Computed values

NbCrO$_4$ [Cmcm] (on the lattice of CrVO4) was studied in r2SCAN meta-GGA, where its maximum local spin moment equals 2.829 Bohr magnetons.
TaSc$_2$AsN$_4$ [P$\bar{6}$m2] was studied in PET-MAD-S 1.6 (machine-learned potential), where its ΔE$_f$ equals -1.16 eV per atom.
Zn3InAlO6 [R3m] was studied in HSEsol, where its calculated lowest direct band-gap energy E$_{dir}$ equals 2.977 eV.
Within DFT (PBE), zinc-blende CdS [F-43m] (+1.5% biaxial strain in the (110) plane, other dimensions held) is found to have a hole conductivity effective mass (directional harmonic mean) of 0.295 m0. Measurements on unstrained CdS (wurtzite, zincblende) find a hole mass of 0.8 m_e (300 K).
Sn$_3$AuZr$_5$ [P6$_3$/mcm] was studied in rev-vdW-DF2, where its density of electronic states g(E) within roughly 0.4 eV on either side of the Fermi level equals 0.790 states/eV per atom.
Within DFT (PBE), Sc$_2$AgNaTe$_2$Se$_2$ [P4/mmm] (+1.8% shear strain between [110] and [001]) is found to have a density of electronic states g(E) within roughly 0.2 eV on either side of the Fermi level of 0.263 states/eV per atom, an energy difference ΔE with respect to the unstrained lattice of 0.474 meV/atom and a shear stress of 0.347 GPa.
A sheet of CrOBr (-3% biaxial strain in its plane) was studied in DFT (PBEsol), where its ionization energy equals 4.82 eV.
SiGe [P-3m1] (+2.4% biaxial strain in the (0001) plane) was studied in Tersoff (force field), where its energy difference ΔE with respect to the unstrained lattice equals 14.69 meV/atom and its mean biaxial stress (tension positive) equals 4.441 GPa.